DFT results

formula; theory; result
rhombohedral TiNb₃O₆(10-11)/tetragonal CuInS₂(110); r2SCAN+rVV10 with HSE06 band edges; "Ev(TiNb₃O₆) - Ev(CuInS₂) -0.123 eV; Ec(TiNb₃O₆) - Ec(CuInS₂) 0.0374 eV"
hexagonal WSe₂(0001)/trigonal SrZn₂As₂(0001); r2SCAN+rVV10 with HSE06 band edges; "Ev(WSe₂) - Ev(SrZn₂As₂) -0.470 eV; Ec(WSe₂) - Ec(SrZn₂As₂) -0.142 eV"